Simulation summary

A H interstitial neighboring a H interstitial in monoclinic HfO<sub>2</sub> [No. 14] (net spin 1 μB at charge +1 and 0 μB at charge 0, in a metastable form at charge 0) was studied in HISS (remark: one charge is never the lowest (negative U)), where its mass-weighted displacement ΔQ between charge states +1 and 0 equals 2.36 amu^½ Å and its maximum displacement of any atom between the q = +1 and q = 0 geometries equals 0.13 Å.